Formula; Symmetry; Method; Remark; Energy of mixing ΔE_mix (reference states: Bi2SiO5 and Sb2SiO5, both in space group Cmc21) [meV/atom]
BiSbSiO5; Cm; CAM-B3LYP; doubtful: it includes the strain energy of another functional's geometry; 3.474